## Cr1 K1 S2(11-20) (space group P-3m1, no. 164), 7.2 Å thick film
TPSS results
electron affinity (EA): 2.96 eV

## Ga1 La2 Pd4 Pt2 (space group C2/m, no. 12)
DFT-PBEsol results
average volume per atom: 18.5 Å³ per atom